Computed values

Formula & System & Theory & Remark & ΔE$_{B}$(Zn 2p3/2) relative to the substrate line [eV] \\
\hline
fluorinated wurtzite ZnO(10-10), with 11.9 F per nm² & surface Zn atom (bonded to 2 F and O, and to N of the adsorbate; 0.2 Å below the adsorbate-free surface's top heavy atom) beside intact adsorbed aniline, coverage 0.75 per nm² & PBEsol ΔSCF on r²SCAN+rVV10 geometries & its lab check passed, but had no case like this; the surface is metastable, as it has a lower form; a bond of the surface opens & 0.73 \\